Computed values

Compound & Space group & Theory & Result & experimental value \\
\hline
Cd$_{2}$ZnS$_{3}$ & Imm2, no. 44 & r2SCAN & stiffness coefficient c$_{11}$ 98.2 GPa; stiffness coefficient c$_{12}$ 37.0 GPa; stiffness coefficient c$_{13}$ 56.2 GPa; stiffness coefficient c$_{22}$ 104 GPa; stiffness coefficient c$_{23}$ 58.9 GPa; stiffness coefficient c$_{33}$ 84.2 GPa & - \\
Ba2ZnNbO6 & Fm-3m & r2SCAN & stiffness coefficient c$_{11}$ 171 GPa; stiffness coefficient c$_{12}$ 104 GPa; stiffness coefficient c$_{44}$ 79.1 GPa & - \\
TaVIr$_{2}$ & P4/mmm, no. 123 & r2SCAN & stiffness coefficient c$_{11}$ 518 GPa; stiffness coefficient c$_{12}$ 136 GPa; stiffness coefficient c$_{13}$ 211 GPa; stiffness coefficient c$_{33}$ 471 GPa; stiffness coefficient c$_{44}$ 152 GPa; stiffness coefficient c$_{66}$ 79.9 GPa & - \\
Mg$_{2}$TeO$_{5}$ & C2/c, no. 15 & r2SCAN & stiffness coefficient c$_{44}$ 76.5 GPa; stiffness coefficient c$_{55}$ 85.9 GPa; stiffness coefficient c$_{66}$ 71.1 GPa; stiffness coefficient c$_{15}$ 30.8 GPa; stiffness coefficient c$_{25}$ 8.5 GPa; stiffness coefficient c$_{35}$ -27.4 GPa & - \\
Ca8AuIn2 & C2/m & r2SCAN & stiffness coefficient c$_{11}$ 43.0 GPa; stiffness coefficient c$_{12}$ 18.2 GPa; stiffness coefficient c$_{13}$ 17.5 GPa; stiffness coefficient c$_{22}$ 56.4 GPa; stiffness coefficient c$_{23}$ 20.3 GPa; stiffness coefficient c$_{33}$ 47.0 GPa & - \\
Ba$_{3}$PtAs$_{4}$ & Immm, no. 71 & r2SCAN+rVV10 & stiffness coefficient c$_{11}$ 85.5 GPa; stiffness coefficient c$_{12}$ 28.7 GPa; stiffness coefficient c$_{13}$ 32.1 GPa; stiffness coefficient c$_{22}$ 93.3 GPa; stiffness coefficient c$_{23}$ 46.5 GPa; stiffness coefficient c$_{33}$ 78.2 GPa & - \\
La$_{6}$CuIn$_{2}$ & P-62m, no. 189 & r2SCAN & stiffness coefficient c$_{11}$ 59.7 GPa; stiffness coefficient c$_{12}$ 26.8 GPa; stiffness coefficient c$_{13}$ 26.5 GPa; stiffness coefficient c$_{33}$ 45.5 GPa; stiffness coefficient c$_{44}$ 20.8 GPa & - \\
CdIn2S4 & Fd-3m & r2SCAN & stiffness coefficient c$_{11}$ 89.9 GPa; stiffness coefficient c$_{12}$ 65.2 GPa; stiffness coefficient c$_{44}$ 38.7 GPa & C11 = 121.5 GPa (spinel, 300 K, Brillouin scattering), C12 = 24.6 GPa (spinel, 300 K, Brillouin scattering), C44 = 25.7 GPa (spinel, 300 K, Brillouin scattering) \\